MACE-MPA-0+D3(BJ) (machine-learned potential) gives SeS2 in C2 (remark: doubtful: it relaxed to a cell whose proportions differ from the given one's by over 8%) a mixing enthalpy (reference states: Se and S, both in space group P3221) of 33.87 meV atom⁻¹.